When the (100) surface of CuInGeSe4 in I-4 is calculated with the study of adsorption in HSE06+D4 (starting from r2SCAN+rVV10's structures), the adsorption energy of H by HSE06+D4 is 0.50 eV.